[PET-OMat-S (machine-learned potential)] Cd4Se3S in P-43m: energy of mixing from CdS and CdSe in the F-43m structure = 4.038 meV/atom